ωB97X-D3(BJ) predicts that the silyl-transfer reaction ReF$_6$ + Si$_2$Cl$_6$ → Re(SiCl$_3$)F$_5$ + SiCl$_3$F in the gas phase has an interatomic distance R(Re-Si) of the newly created bond in the first product of 2.50 Å, a Mayer bond order (MBO) of the newly formed Re–Si bond in the first product of 0.88, a Hirshfeld atomic charge of rhenium in product 1 of 0.72 e, a Si-F distance (new bond, second product) of 1.58 Å, a MBO of the newly formed Si–F bond in product 2 of 1.18 and a Hirshfeld partial charge q(Si) in the second product of 0.42 e.